CrOBr, 2D sheet by HSEsol (remark: doubtful: the step to a band edge, which was taken from another method's bands, may not hold here) => CBM depth below vacuum 4.21 eV
Sb2Te3, sheet, +2% biaxial strain in its plane by LDA => CBM depth below vacuum 4.78 eV
Bi2SeS2, 2D sheet by MS2 => CBM depth below vacuum 3.80 eV
AlBAs2, 2D sheet by PBE => CBM depth below vacuum 3.64 eV
Zr2SSe3, 2D sheet by HSE06 => CBM depth below vacuum 5.01 eV
BiSbSTe2, sheet by PBEsol (remark: doubtful) => CBM depth below vacuum 4.40 eV
GaTe, sheet by r2SCAN => CBM depth below vacuum 3.71 eV
ZrPI, 2D sheet, ε_biax = +1% in plane by HSE06@PBE (remark: doubtful) => CBM depth below vacuum 4.29 eV
MnBi2Te4, 2D sheet, ε_biax = +3% in plane by RPBE => CBM depth below vacuum 4.34 eV
Hf3S4Se2, sheet, -1.5% biaxial strain in its plane by r2SCAN => CBM depth below vacuum 5.01 eV
Hf2TiS3Se3, 2D sheet, ε_biax = +3% in plane by HSE06 (remark: doubtful) => CBM depth below vacuum 4.96 eV
Hf3Se5S, 2D sheet, ε_biax = +2.4% in plane by HSE06@PBE => CBM depth below vacuum 4.48 eV
In4TeSeS2, sheet, +2% uniaxial strain in its plane, at right angles to a shortest lattice vector by PBEsol (remark: doubtful) => CBM depth below vacuum 4.51 eV
MoSSe, 2D sheet by PBEsol (remark: doubtful) => CBM depth below vacuum 4.37 eV
TiSSe, 2D sheet by HSE06 => CBM depth below vacuum 5.51 eV
Ga2TeSe, 2D sheet by r2SCAN+D3(BJ) (remark: doubtful) => CBM depth below vacuum 3.53 eV